DFT results

At the r2SCAN level, NiSiAs (F$\bar{4}$3m, cubic) shows a DOS near E$_{F}$ (about ±0.2 eV) of 0.516 states/eV per atom and an average Fermi velocity of 6.292 10⁵ m/s. At the rev-vdW-DF2 level, a free-standing 2D crystal of WMoReS$_{6}$ (Cm, monoclinic) (1 layer) shows a DOS near E$_{F}$ (about ±0.2 eV) of 0.532 states/eV per atom. According to PBEsol, AuBe (P213) has a DOS near E$_{F}$ (about ±0.2 eV) of 0.268 states/eV per atom. According to PBEsol, the (110) rocksalt tantalum carbide surface (Fm$\bar{3}$m, cubic) (15.7 Å film) has a DOS near E$_{F}$ (about ±0.2 eV) of 0.340 states/eV per atom.